Relaxed structures from a DFT study of these cases:
- a 2-atom Ir cluster on bare monoclinic ZrO2(-111)
- a single Ir adatom on bare monoclinic ZrO2(-111)
- a 3-atom Ir cluster on bare monoclinic ZrO2(-111)
- a 4-atom Ir cluster on bare monoclinic ZrO2(-111)
- a 5-atom Ir cluster on bare monoclinic ZrO2(-111)
- a 6-atom Ir cluster on bare monoclinic ZrO2(-111)

They can include metastable forms and reference structures, such as a clean host or a free molecule. Learned potentials proposed many of the starting structures, and made any amorphous part.

A slab (Ir4O72Zr36, net moment 2 μB), relaxed in PBEsol with the first 36 atoms held:
112
Lattice="11.9703 0 0 -4.9808 11.1149 0 0 0 27.3" pbc="T T F"
O 8.003 3.232 2
O 2.352 6.937 2
O -3.298 10.642 2
O 10.682 0.442 2.446
O 5.032 4.147 2.446
O -0.619 7.852 2.446
O 4.436 0.532 2.537
O -1.214 4.237 2.537
O 5.106 7.942 2.537
O 8.232 0.659 2.926
Zr 9.528 2.347 2.899
O 2.582 4.364 2.926
Zr 3.877 6.052 2.899
O -3.069 8.069 2.926
Zr -1.773 9.757 2.899
O 1.8 2.027 3.142
O 8.12 5.732 3.142
O 2.47 9.437 3.142
Zr 3.832 2.599 3.155
Zr -1.819 6.304 3.155
Zr 4.501 10.009 3.155
Zr 6.307 0.128 3.431
Zr 0.589 0.353 3.428
Zr 0.657 3.833 3.431
Zr 6.909 4.058 3.428
Zr 6.976 7.538 3.431
Zr 1.258 7.762 3.428
O 5.876 2.143 3.948
O 0.226 5.848 3.948
O 6.546 9.553 3.948
O -0.562 2.257 4.149
O 5.758 5.962 4.149
O 0.108 9.667 4.149
O 8.593 3.098 4.498
O 2.943 6.803 4.498
O -2.708 10.508 4.498
O 3.769 2.945 5.143
O -1.864 6.645 5.137
O 4.414 10.369 5.093
O 6.667 0.229 5.493
O 1.049 3.92 5.518
O 7.354 7.572 5.505
O 0.243 0.327 5.711
O 6.579 4.021 5.721
O 0.921 7.705 5.73
Zr 5.525 2.069 6.033
Zr -0.098 5.773 6.046
Zr 6.199 9.473 6.052
O 4.263 0.475 6.245
O -1.389 4.179 6.192
O 4.927 7.859 6.229
Zr -0.273 2.287 6.293
Zr 6.045 5.992 6.29
Zr 0.405 9.704 6.287
Zr 8.63 3.614 6.481
Zr 2.964 7.317 6.508
Zr -2.692 10.996 6.505
O 9.74 1.768 6.622
O 4.069 5.433 6.567
O -1.521 9.122 6.572
Zr 8.428 0.148 6.706
Zr -2.826 7.563 6.734
Zr 2.804 3.848 6.764
O 1.79 1.884 7.082
O 8.12 5.597 7.095
O 2.433 9.31 7.057
O -3.942 9.377 7.127
O 7.295 2.015 7.284
O 1.663 5.693 7.318
O 5.106 10.407 7.481
O 4.59 2.998 7.659
O -1.05 6.644 7.677
O -0.199 2.901 8.338
O 0.403 10.154 8.337
O 6.025 6.257 8.36
O 8.925 3.684 8.651
O 3.283 7.383 8.682
O -2.371 10.997 8.65
O 8.094 0.064 8.847
O -3.151 7.486 8.825
O 2.455 3.723 8.865
O 0.112 0.208 8.978
O 6.196 8.851 9.033
Zr 1.488 1.719 9.274
Zr 7.66 2.094 9.345
Zr 7.818 5.508 9.27
Zr -3.8 9.452 9.338
Zr 2.06 5.751 9.389
Zr 2.081 9.276 9.386
Zr 5.164 10.822 9.504
Zr 4.518 3.314 9.633
Zr -1.095 7.005 9.657
O 0.925 7.548 9.666
O 5.756 1.552 9.839
O 6.596 3.907 9.774
Zr 5.12 7.351 9.818
Zr -1.196 3.546 9.886
Zr -0.548 10.95 9.925
O 0.168 5.182 10.003
O 9.545 1.735 10.203
O 3.919 5.349 10.245
O 3.324 1.751 10.312
O -2.307 5.448 10.317
O -1.573 9.007 10.384
O 4.011 9.182 10.476
O 1.045 10.112 10.806
O 0.266 2.362 10.926
O 6.823 6.575 10.877
Ir 7.345 8.318 11.646
Ir -2.984 10.069 11.783
Ir 0.298 0.572 11.922
Ir 5.677 9.963 11.909

A slab (Ir4O72Zr36, net moment 2 μB), relaxed in rev-vdW-DF2 with the first 36 atoms held:
112
Lattice="11.9703 0 0 -4.9808 11.1149 0 0 0 27.3" pbc="T T F"
O 8.003 3.232 2
O 2.352 6.937 2
O -3.298 10.642 2
O 10.682 0.442 2.446
O 5.032 4.147 2.446
O -0.619 7.852 2.446
O 4.436 0.532 2.537
O -1.214 4.237 2.537
O 5.106 7.942 2.537
O 8.232 0.659 2.926
Zr 9.528 2.347 2.899
O 2.582 4.364 2.926
Zr 3.877 6.052 2.899
O -3.069 8.069 2.926
Zr -1.773 9.757 2.899
O 1.8 2.027 3.142
O 8.12 5.732 3.142
O 2.47 9.437 3.142
Zr 3.832 2.599 3.155
Zr -1.819 6.304 3.155
Zr 4.501 10.009 3.155
Zr 6.307 0.128 3.431
Zr 0.589 0.353 3.428
Zr 0.657 3.833 3.431
Zr 6.909 4.058 3.428
Zr 6.976 7.538 3.431
Zr 1.258 7.762 3.428
O 5.876 2.143 3.948
O 0.226 5.848 3.948
O 6.546 9.553 3.948
O -0.562 2.257 4.149
O 5.758 5.962 4.149
O 0.108 9.667 4.149
O 8.593 3.098 4.498
O 2.943 6.803 4.498
O -2.708 10.508 4.498
O 4.414 10.37 5.113
O 3.765 2.941 5.158
O -1.873 6.65 5.153
O 6.679 0.23 5.511
O 1.053 3.917 5.531
O 7.36 7.577 5.52
O 0.241 0.326 5.734
O 6.574 4.016 5.742
O 0.915 7.704 5.753
Zr 5.531 2.07 6.058
Zr -0.101 5.776 6.067
Zr 6.201 9.48 6.071
O -1.393 4.178 6.215
O 4.259 0.474 6.263
Zr -0.275 2.29 6.318
Zr 6.043 5.992 6.317
O 4.927 7.86 6.26
Zr 0.406 9.707 6.314
Zr 8.624 3.607 6.505
Zr 2.96 7.308 6.531
Zr -2.694 10.986 6.525
O 9.739 1.763 6.638
O 4.066 5.423 6.577
O -1.529 9.117 6.596
Zr 8.438 0.133 6.75
Zr 2.803 3.836 6.791
Zr -2.836 7.553 6.769
O 1.785 1.877 7.119
O 8.113 5.594 7.128
O 2.439 9.305 7.088
O -3.959 9.378 7.192
O 7.291 2.005 7.33
O 1.648 5.677 7.352
O 5.135 10.405 7.541
O 4.598 2.989 7.705
O -1.057 6.629 7.718
O -0.215 2.876 8.388
O 6.006 6.239 8.405
O 0.397 10.151 8.374
O 8.925 3.678 8.69
O 3.277 7.349 8.696
O -2.365 11.008 8.69
O 8.102 0.052 8.907
O 2.459 3.718 8.91
O -3.166 7.468 8.877
O 0.114 0.194 9.143
O 6.204 8.843 9.167
Zr 1.494 1.718 9.327
Zr 7.806 5.512 9.337
Zr 7.668 2.084 9.41
Zr 2.048 5.737 9.441
Zr 2.074 9.258 9.438
Zr -3.764 9.448 9.424
Zr 5.152 10.755 9.607
Zr 4.523 3.31 9.696
Zr -1.107 6.991 9.712
O 0.916 7.536 9.719
O 5.755 1.539 9.888
O 6.598 3.903 9.865
Zr 5.089 7.321 9.886
Zr -1.211 3.534 9.953
Zr -0.552 10.945 9.985
O 0.159 5.166 10.061
O 9.54 1.731 10.3
O 3.909 5.352 10.334
O 3.321 1.757 10.396
O -2.325 5.434 10.402
O -1.594 8.988 10.403
O 3.972 9.125 10.501
O 6.822 6.616 10.946
O 1.04 10.098 10.873
O 0.302 2.399 11.011
Ir 7.366 8.372 11.766
Ir -2.955 10.151 11.898
Ir 0.338 0.668 12.087
Ir 5.726 10.056 12.117

A slab (Ir4O72Zr36), relaxed in PBEsol with the first 36 atoms held:
112
Lattice="11.9703 0 0 -4.9808 11.1149 0 0 0 27.3" pbc="T T F"
O 8.003 3.232 2
O 2.352 6.937 2
O -3.298 10.642 2
O 10.682 0.442 2.446
O 5.032 4.147 2.446
O -0.619 7.852 2.446
O 4.436 0.532 2.537
O -1.214 4.237 2.537
O 5.106 7.942 2.537
O 8.232 0.659 2.926
Zr 9.528 2.347 2.899
O 2.582 4.364 2.926
Zr 3.877 6.052 2.899
O -3.069 8.069 2.926
Zr -1.773 9.757 2.899
O 1.8 2.027 3.142
O 8.12 5.732 3.142
O 2.47 9.437 3.142
Zr 3.832 2.599 3.155
Zr -1.819 6.304 3.155
Zr 4.501 10.009 3.155
Zr 6.307 0.128 3.431
Zr 0.589 0.353 3.428
Zr 0.657 3.833 3.431
Zr 6.909 4.058 3.428
Zr 6.976 7.538 3.431
Zr 1.258 7.762 3.428
O 5.876 2.143 3.948
O 0.226 5.848 3.948
O 6.546 9.553 3.948
O -0.562 2.257 4.149
O 5.758 5.962 4.149
O 0.108 9.667 4.149
O 8.593 3.098 4.498
O 2.943 6.803 4.498
O -2.708 10.508 4.498
O 3.778 2.946 5.135
O -1.878 6.649 5.136
O 4.434 10.371 5.12
O 6.691 0.226 5.507
O 1.044 3.919 5.501
O 7.353 7.586 5.509
O 0.236 0.321 5.718
O 6.582 4.023 5.727
O 0.911 7.708 5.739
Zr 5.543 2.063 6.034
Zr -0.106 5.765 6.033
Zr 6.197 9.477 6.042
O 4.263 0.477 6.213
O -1.404 4.173 6.175
O 4.924 7.868 6.23
Zr -0.278 2.293 6.28
Zr 6.04 6 6.3
Zr 0.402 9.717 6.317
Zr 8.621 3.609 6.498
Zr 2.949 7.315 6.506
Zr -2.688 11.005 6.485
O 9.745 1.742 6.623
O 4.071 5.431 6.556
O -1.548 9.124 6.581
Zr 2.81 3.85 6.734
Zr -2.836 7.556 6.744
Zr 8.45 0.127 6.751
O 1.791 1.892 7.044
O 8.097 5.6 7.126
O 2.44 9.308 7.056
O -3.976 9.389 7.166
O 7.3 2.002 7.289
O 1.637 5.666 7.292
O 4.6 2.992 7.648
O 5.155 10.332 7.609
O -1.069 6.615 7.662
O -0.189 2.908 8.299
O 0.377 10.152 8.339
O 5.998 6.342 8.362
O 3.216 7.308 8.624
O -2.344 11.071 8.622
O 8.924 3.652 8.651
O 2.486 3.746 8.839
O -3.146 7.487 8.848
O 8.085 0.065 8.857
O 0.088 0.242 9.148
Zr 1.554 1.798 9.248
Zr 7.786 5.566 9.324
Zr -3.631 9.521 9.324
Zr 7.67 2.086 9.36
Zr 2.016 5.734 9.368
Zr 2.017 9.251 9.367
O 6.32 8.865 9.477
Zr 4.553 3.327 9.623
Zr -1.107 6.921 9.639
Zr 5.086 10.692 9.633
O 0.903 7.503 9.701
O 6.597 3.947 9.79
O 5.769 1.589 9.874
Zr -1.215 3.465 9.868
Zr 4.977 7.231 9.888
O 0.145 5.122 9.984
Zr -0.556 10.987 10.029
O 9.516 1.686 10.242
O -1.426 8.958 10.246
O 3.352 1.835 10.315
O -2.333 5.403 10.322
O 3.893 5.388 10.292
O 3.924 9.11 10.29
O 0.225 2.246 10.837
O 1.07 10.14 10.82
O 6.786 6.705 10.85
Ir 0.37 0.192 11.252
Ir 6.898 8.658 11.449
Ir -2.614 9.755 11.679
Ir -4.45 10.028 13.305

A slab (Ir4O72Zr36), relaxed in rev-vdW-DF2 with the first 36 atoms held:
112
Lattice="11.9703 0 0 -4.9808 11.1149 0 0 0 27.3" pbc="T T F"
O 8.003 3.232 2
O 2.352 6.937 2
O -3.298 10.642 2
O 10.682 0.442 2.446
O 5.032 4.147 2.446
O -0.619 7.852 2.446
O 4.436 0.532 2.537
O -1.214 4.237 2.537
O 5.106 7.942 2.537
O 8.232 0.659 2.926
Zr 9.528 2.347 2.899
O 2.582 4.364 2.926
Zr 3.877 6.052 2.899
O -3.069 8.069 2.926
Zr -1.773 9.757 2.899
O 1.8 2.027 3.142
O 8.12 5.732 3.142
O 2.47 9.437 3.142
Zr 3.832 2.599 3.155
Zr -1.819 6.304 3.155
Zr 4.501 10.009 3.155
Zr 6.307 0.128 3.431
Zr 0.589 0.353 3.428
Zr 0.657 3.833 3.431
Zr 6.909 4.058 3.428
Zr 6.976 7.538 3.431
Zr 1.258 7.762 3.428
O 5.876 2.143 3.948
O 0.226 5.848 3.948
O 6.546 9.553 3.948
O -0.562 2.257 4.149
O 5.758 5.962 4.149
O 0.108 9.667 4.149
O 8.593 3.098 4.498
O 2.943 6.803 4.498
O -2.708 10.508 4.498
O 3.774 2.949 5.15
O 4.434 10.377 5.136
O -1.881 6.657 5.152
O 6.697 0.227 5.522
O 1.05 3.92 5.516
O 7.361 7.59 5.525
O 0.234 0.318 5.742
O 6.577 4.021 5.747
O 0.906 7.707 5.761
Zr 5.545 2.067 6.057
Zr -0.106 5.77 6.054
Zr 6.202 9.482 6.066
O 4.258 0.476 6.233
O -1.406 4.173 6.19
O 4.923 7.867 6.247
Zr -0.277 2.296 6.306
Zr 6.041 6 6.323
Zr 0.403 9.718 6.343
Zr 8.62 3.606 6.52
Zr 2.949 7.31 6.527
Zr -2.69 10.998 6.512
O 4.071 5.426 6.577
O -1.548 9.121 6.613
O 9.747 1.737 6.652
Zr 8.45 0.117 6.779
Zr 2.809 3.842 6.763
Zr -2.842 7.547 6.778
O 1.791 1.889 7.079
O 2.445 9.304 7.084
O 8.098 5.598 7.151
O -3.984 9.386 7.222
O 7.294 1.998 7.327
O 1.63 5.664 7.331
O 4.604 2.983 7.694
O -1.07 6.601 7.707
O 5.161 10.319 7.653
O -0.198 2.907 8.342
O 5.994 6.335 8.402
O 0.385 10.161 8.378
O 8.925 3.654 8.688
O 3.231 7.305 8.659
O -2.34 11.075 8.672
O 8.088 0.06 8.904
O 2.487 3.745 8.885
O -3.156 7.477 8.899
O 0.09 0.24 9.21
Zr 1.547 1.802 9.307
Zr 7.669 2.083 9.412
Zr 7.786 5.561 9.383
Zr 2.015 5.732 9.421
Zr 2.022 9.254 9.424
Zr -3.617 9.514 9.398
O 6.328 8.86 9.56
Zr 4.549 3.326 9.684
Zr -1.11 6.92 9.695
O 0.905 7.506 9.746
Zr 5.091 10.693 9.691
O 5.764 1.576 9.92
Zr -1.217 3.468 9.934
O 6.594 3.941 9.86
Zr 4.978 7.223 9.944
O 0.149 5.121 10.05
Zr -0.56 10.987 10.082
O 9.51 1.684 10.315
O -1.438 8.957 10.27
O 3.342 1.838 10.398
O -2.34 5.398 10.404
O 3.886 5.386 10.369
O 3.926 9.104 10.373
O 0.232 2.272 10.906
O 6.779 6.678 10.922
O 1.068 10.132 10.889
Ir 0.367 0.191 11.345
Ir 6.912 8.649 11.559
Ir -2.595 9.735 11.786
Ir -4.442 10.033 13.425

A slab (Ir5O72Zr36, net moment 1 μB), relaxed in r2SCAN+rVV10 with the first 36 atoms held:
113
Lattice="11.9703 0 0 -4.9808 11.1149 0 0 0 27.3" pbc="T T F"
O 8.003 3.232 2
O 2.352 6.937 2
O -3.298 10.642 2
O 10.682 0.442 2.446
O 5.032 4.147 2.446
O -0.619 7.852 2.446
O 4.436 0.532 2.537
O -1.214 4.237 2.537
O 5.106 7.942 2.537
O 8.232 0.659 2.926
Zr 9.528 2.347 2.899
O 2.582 4.364 2.926
Zr 3.877 6.052 2.899
O -3.069 8.069 2.926
Zr -1.773 9.757 2.899
O 1.8 2.027 3.142
O 8.12 5.732 3.142
O 2.47 9.437 3.142
Zr 3.832 2.599 3.155
Zr -1.819 6.304 3.155
Zr 4.501 10.009 3.155
Zr 6.307 0.128 3.431
Zr 0.589 0.353 3.428
Zr 0.657 3.833 3.431
Zr 6.909 4.058 3.428
Zr 6.976 7.538 3.431
Zr 1.258 7.762 3.428
O 5.876 2.143 3.948
O 0.226 5.848 3.948
O 6.546 9.553 3.948
O -0.562 2.257 4.149
O 5.758 5.962 4.149
O 0.108 9.667 4.149
O 8.593 3.098 4.498
O 2.943 6.803 4.498
O -2.708 10.508 4.498
O 3.785 2.988 5.123
O -1.875 6.66 5.138
O 4.448 10.38 5.138
O 6.698 0.205 5.509
O 1.043 3.926 5.511
O 7.363 7.62 5.51
O 0.242 0.304 5.74
O 6.565 4.021 5.728
O 0.917 7.724 5.732
Zr -0.114 5.773 6.048
Zr 6.212 9.48 6.035
Zr 5.552 2.078 6.06
O 4.255 0.465 6.162
O -1.396 4.179 6.213
O 4.916 7.881 6.183
Zr -0.271 2.299 6.305
Zr 6.04 5.993 6.302
Zr 0.393 9.713 6.282
Zr 8.615 3.601 6.524
Zr 2.964 7.333 6.502
Zr -2.673 11.022 6.499
O 9.756 1.731 6.632
O -1.56 9.133 6.606
Zr 2.81 3.828 6.747
O 4.098 5.444 6.654
Zr -2.85 7.543 6.747
Zr 8.445 0.15 6.77
O 1.798 1.892 7.049
O 8.103 5.598 7.084
O 2.44 9.323 7.089
O 7.329 1.987 7.245
O 1.64 5.704 7.292
O -4.005 9.39 7.29
O 4.485 2.867 7.636
O -1.082 6.662 7.672
O 5.229 10.315 7.661
O -0.202 2.784 8.321
O 6.115 6.623 8.321
O 0.402 10.244 8.312
O 3.236 7.376 8.639
O -2.384 11.047 8.632
O 9.005 3.737 8.734
O -3.185 7.461 8.846
O 8.127 0.101 8.883
O 2.475 3.789 8.864
O 6.478 3.948 9.045
Zr 1.479 1.823 9.328
Zr 7.755 5.524 9.322
Zr 7.75 2.15 9.431
Zr 2 5.797 9.355
Zr 2.087 9.333 9.377
Zr -3.615 9.468 9.36
Zr 4.52 3.377 9.638
Zr -1.119 7.092 9.645
Zr 5.238 10.655 9.627
O 0.272 0.13 9.651
O 0.895 7.637 9.669
O 5.747 1.569 9.785
Zr 5.022 7.305 9.841
O 0.07 5.295 9.906
O 6.461 8.886 9.946
Zr -0.567 10.988 9.9
Zr -1.078 3.537 10.011
O 9.875 1.542 10.106
O 3.861 5.451 10.245
O 3.336 1.754 10.314
O -1.733 9.108 10.264
O 3.971 9.148 10.344
O -2.402 5.749 10.562
O 0.474 2.665 10.815
O 1.015 10.188 10.816
O 6.437 6.246 10.901
Ir 6.367 2.137 11.742
Ir 8.87 1.993 11.905
Ir 6.502 4.55 11.922
Ir 8.987 4.415 11.998
Ir 7.584 3.158 13.669

A slab (Ir5O72Zr36, net moment 5 μB), relaxed in r2SCAN+rVV10 with the first 36 atoms held:
113
Lattice="11.9703 0 0 -4.9808 11.1149 0 0 0 27.3" pbc="T T F"
O 8.003 3.232 2
O 2.352 6.937 2
O -3.298 10.642 2
O 10.682 0.442 2.446
O 5.032 4.147 2.446
O -0.619 7.852 2.446
O 4.436 0.532 2.537
O -1.214 4.237 2.537
O 5.106 7.942 2.537
O 8.232 0.659 2.926
Zr 9.528 2.347 2.899
O 2.582 4.364 2.926
Zr 3.877 6.052 2.899
O -3.069 8.069 2.926
Zr -1.773 9.757 2.899
O 1.8 2.027 3.142
O 8.12 5.732 3.142
O 2.47 9.437 3.142
Zr 3.832 2.599 3.155
Zr -1.819 6.304 3.155
Zr 4.501 10.009 3.155
Zr 6.307 0.128 3.431
Zr 0.589 0.353 3.428
Zr 0.657 3.833 3.431
Zr 6.909 4.058 3.428
Zr 6.976 7.538 3.431
Zr 1.258 7.762 3.428
O 5.876 2.143 3.948
O 0.226 5.848 3.948
O 6.546 9.553 3.948
O -0.562 2.257 4.149
O 5.758 5.962 4.149
O 0.108 9.667 4.149
O 8.593 3.098 4.498
O 2.943 6.803 4.498
O -2.708 10.508 4.498
O 3.758 2.957 5.117
O -1.879 6.632 5.138
O 4.441 10.364 5.144
O 6.691 0.181 5.519
O 1.027 3.928 5.508
O 7.367 7.609 5.516
O 0.243 0.309 5.738
O 6.565 4.017 5.731
O 0.932 7.724 5.725
Zr -0.111 5.77 6.044
Zr 6.21 9.484 6.042
Zr 5.543 2.072 6.07
O 4.93 7.879 6.195
O 4.264 0.462 6.25
Zr -0.265 2.304 6.33
O -1.391 4.179 6.285
Zr 6.046 5.982 6.297
Zr 0.387 9.697 6.291
Zr 8.614 3.555 6.538
Zr 2.982 7.311 6.482
O -1.586 9.138 6.537
Zr -2.694 11.029 6.5
O 9.762 1.713 6.59
O 4.091 5.458 6.604
Zr 2.794 3.837 6.738
Zr -2.846 7.554 6.736
Zr 8.457 0.159 6.778
O 1.774 1.903 7.075
O 8.131 5.556 7.09
O 2.467 9.302 7.11
O 7.325 1.975 7.232
O 1.653 5.703 7.299
O -4.006 9.402 7.288
O 4.481 2.997 7.573
O -1.03 6.736 7.639
O 5.25 10.33 7.675
O 6.111 6.565 8.333
O -0.272 2.75 8.374
O 0.359 9.965 8.359
O 3.28 7.36 8.641
O -2.371 11.017 8.63
O 8.905 3.552 8.799
O -3.189 7.466 8.816
O 8.148 0.073 8.882
O 2.47 3.765 8.876
O 5.557 1.424 9.234
O 6.414 3.924 9.203
Zr 7.815 5.461 9.276
Zr 2.168 9.204 9.28
Zr 1.385 1.859 9.414
Zr 2.051 5.771 9.375
Zr -3.609 9.442 9.37
Zr 7.469 2.059 9.509
Zr 4.477 3.285 9.606
Zr -1.084 7.089 9.603
O 0.277 0.111 9.682
Zr 5.243 10.623 9.661
O 0.982 7.599 9.779
Zr -0.624 10.993 9.822
O 0.139 5.276 9.854
Zr 5.095 7.227 9.892
Zr -1.175 3.647 10.03
O 6.465 8.868 9.953
O -2.269 5.58 10.212
O 3.929 5.409 10.264
O -1.75 9.076 10.28
O 9.975 1.466 10.361
O 3.308 1.707 10.363
O 3.986 9.082 10.351
O 0.439 2.759 10.852
O 6.658 6.283 10.934
O 1.002 10.102 10.899
Ir 6.897 0.431 11.811
Ir 8.845 1.803 11.924
Ir 6.488 2.778 12.107
Ir 7.493 4.914 12.07
Ir 9.523 3.922 12.759

A slab (Ir5O72Zr36, net moment 3 μB), relaxed in r2SCAN+rVV10 with the first 36 atoms held:
113
Lattice="11.9703 0 0 -4.9808 11.1149 0 0 0 27.3" pbc="T T F"
O 8.003 3.232 2
O 2.352 6.937 2
O -3.298 10.642 2
O 10.682 0.442 2.446
O 5.032 4.147 2.446
O -0.619 7.852 2.446
O 4.436 0.532 2.537
O -1.214 4.237 2.537
O 5.106 7.942 2.537
O 8.232 0.659 2.926
Zr 9.528 2.347 2.899
O 2.582 4.364 2.926
Zr 3.877 6.052 2.899
O -3.069 8.069 2.926
Zr -1.773 9.757 2.899
O 1.8 2.027 3.142
O 8.12 5.732 3.142
O 2.47 9.437 3.142
Zr 3.832 2.599 3.155
Zr -1.819 6.304 3.155
Zr 4.501 10.009 3.155
Zr 6.307 0.128 3.431
Zr 0.589 0.353 3.428
Zr 0.657 3.833 3.431
Zr 6.909 4.058 3.428
Zr 6.976 7.538 3.431
Zr 1.258 7.762 3.428
O 5.876 2.143 3.948
O 0.226 5.848 3.948
O 6.546 9.553 3.948
O -0.562 2.257 4.149
O 5.758 5.962 4.149
O 0.108 9.667 4.149
O 8.593 3.098 4.498
O 2.943 6.803 4.498
O -2.708 10.508 4.498
O 3.772 2.943 5.145
O -1.866 6.664 5.145
O 4.421 10.366 5.108
O 6.676 0.222 5.503
O 1.054 3.922 5.519
O 7.36 7.586 5.517
O 0.243 0.323 5.73
O 6.575 4.018 5.735
O 0.916 7.707 5.744
Zr 5.537 2.069 6.047
Zr -0.099 5.78 6.055
Zr 6.206 9.484 6.067
O -1.393 4.183 6.174
O 4.266 0.472 6.267
Zr -0.276 2.292 6.292
Zr 6.045 5.995 6.308
O 4.932 7.867 6.25
Zr 0.403 9.704 6.311
Zr 8.633 3.612 6.486
Zr 2.968 7.32 6.523
Zr -2.684 10.986 6.516
O 9.743 1.759 6.618
O 4.071 5.433 6.569
O -1.535 9.119 6.585
Zr 8.444 0.13 6.727
Zr 2.81 3.849 6.755
Zr -2.839 7.559 6.76
O 1.801 1.877 7.079
O 8.125 5.598 7.092
O 2.436 9.308 7.069
O -3.961 9.388 7.192
O 7.299 1.994 7.292
O 1.658 5.694 7.328
O 5.146 10.411 7.538
O 4.598 2.993 7.669
O -1.066 6.622 7.698
O -0.188 2.913 8.314
O 6.027 6.265 8.377
O 0.38 10.118 8.37
O 8.927 3.661 8.645
O 3.286 7.373 8.694
O -2.41 11.005 8.691
O 8.08 0.034 8.874
O 2.478 3.739 8.866
O -3.175 7.468 8.873
O 0.079 0.253 9.2
O 6.225 8.857 9.201
Zr 1.544 1.783 9.275
Zr 7.827 5.488 9.292
Zr 7.652 2.072 9.362
Zr 2.059 5.749 9.41
Zr 2.043 9.261 9.415
Zr -3.794 9.444 9.419
Zr 5.106 10.771 9.594
Zr 4.544 3.32 9.651
Zr -1.099 6.955 9.682
O 0.919 7.524 9.707
O 5.748 1.529 9.845
O 6.6 3.877 9.782
Zr -1.2 3.5 9.891
Zr 5.113 7.298 9.897
O 0.177 5.143 10.02
Zr -0.571 10.949 9.991
O 9.516 1.72 10.227
O 3.34 1.79 10.34
O -2.309 5.4 10.348
O 3.92 5.359 10.294
O -1.513 8.963 10.324
O 3.962 9.126 10.526
O 0.248 2.29 10.87
O 6.793 6.424 10.878
O 1.039 10.115 10.85
Ir 0.255 0.262 11.45
Ir -2.831 9.678 11.805
Ir 7.281 8.005 11.991
Ir 5.466 9.65 12.011
Ir 7.382 10.069 13.527

A slab (Ir5O72Zr36, net moment 5 μB), relaxed in PBEsol with the first 36 atoms held:
113
Lattice="11.9703 0 0 -4.9808 11.1149 0 0 0 27.3" pbc="T T F"
O 8.003 3.232 2
O 2.352 6.937 2
O -3.298 10.642 2
O 10.682 0.442 2.446
O 5.032 4.147 2.446
O -0.619 7.852 2.446
O 4.436 0.532 2.537
O -1.214 4.237 2.537
O 5.106 7.942 2.537
O 8.232 0.659 2.926
Zr 9.528 2.347 2.899
O 2.582 4.364 2.926
Zr 3.877 6.052 2.899
O -3.069 8.069 2.926
Zr -1.773 9.757 2.899
O 1.8 2.027 3.142
O 8.12 5.732 3.142
O 2.47 9.437 3.142
Zr 3.832 2.599 3.155
Zr -1.819 6.304 3.155
Zr 4.501 10.009 3.155
Zr 6.307 0.128 3.431
Zr 0.589 0.353 3.428
Zr 0.657 3.833 3.431
Zr 6.909 4.058 3.428
Zr 6.976 7.538 3.431
Zr 1.258 7.762 3.428
O 5.876 2.143 3.948
O 0.226 5.848 3.948
O 6.546 9.553 3.948
O -0.562 2.257 4.149
O 5.758 5.962 4.149
O 0.108 9.667 4.149
O 8.593 3.098 4.498
O 2.943 6.803 4.498
O -2.708 10.508 4.498
O 3.756 2.954 5.11
O -1.879 6.63 5.132
O 4.44 10.358 5.138
O 6.689 0.181 5.511
O 1.022 3.927 5.5
O 7.363 7.607 5.509
O 0.245 0.308 5.728
O 6.565 4.014 5.72
O 0.934 7.726 5.717
Zr -0.116 5.764 6.029
Zr 6.207 9.478 6.03
Zr 5.538 2.065 6.053
O 4.259 0.46 6.233
O 4.928 7.877 6.189
Zr -0.263 2.305 6.319
O -1.393 4.176 6.276
Zr 6.048 5.981 6.285
Zr 0.391 9.701 6.281
Zr 8.609 3.55 6.53
Zr 2.977 7.311 6.474
O -1.581 9.137 6.537
Zr -2.698 11.027 6.492
O 9.762 1.714 6.576
O 4.09 5.461 6.592
Zr 2.793 3.844 6.724
Zr -2.845 7.556 6.727
Zr 8.462 0.164 6.773
O 1.771 1.903 7.063
O 8.13 5.551 7.075
O 2.466 9.303 7.102
O 7.321 1.972 7.212
O 1.653 5.703 7.28
O -4 9.397 7.27
O 4.476 3.004 7.549
O -1.037 6.731 7.618
O 5.254 10.335 7.653
O 6.113 6.562 8.315
O 0.373 9.995 8.341
O -0.28 2.744 8.36
O 3.275 7.361 8.625
O -2.368 11.016 8.615
O 8.896 3.534 8.787
O -3.195 7.454 8.799
O 8.168 0.085 8.869
O 2.462 3.768 8.85
O 5.532 1.431 9.191
O 6.396 3.93 9.175
Zr 7.81 5.449 9.255
Zr 2.047 5.776 9.347
Zr 2.169 9.205 9.258
Zr -3.603 9.437 9.342
Zr 1.379 1.853 9.385
Zr 7.432 2.068 9.478
O 0.286 0.1 9.645
Zr 4.458 3.286 9.573
Zr -1.092 7.081 9.575
Zr 5.252 10.608 9.64
O 0.972 7.602 9.727
Zr -0.625 10.996 9.801
O 0.138 5.282 9.85
Zr 5.091 7.221 9.863
O 6.47 8.861 9.934
Zr -1.17 3.645 10.017
O 3.92 5.411 10.229
O -2.27 5.565 10.182
O -1.747 9.066 10.239
O 3.303 1.712 10.332
O 3.992 9.073 10.316
O 10.066 1.42 10.412
O 0.45 2.766 10.824
O 6.638 6.273 10.92
O 0.982 10.073 10.887
Ir 6.877 0.42 11.742
Ir 8.826 1.796 11.85
Ir 7.471 4.9 12.018
Ir 6.477 2.763 12.053
Ir 9.501 3.907 12.694
